Q: What does r²SCAN on HSE06 geometries give for the N-Ca pair (N_O–Ca_Y) in cubic yttrium(III) oxide (charge -1, spin 1/2, on the Y site with 6 O at a mean 2.28 Å, about C1 symmetry, nucleus: Y with 1 N at 2.27 Å and 5 O at 2.27 to 2.33 Å, 2.27 Å from the atom with the most spin) (remark: the isotropic part lacks core polarization)?
A: The A_iso(⁸⁹Y) is 9.79 MHz and the Y-89 axial HFCC b (A∥ = a_iso + 2b) is -0.30 MHz.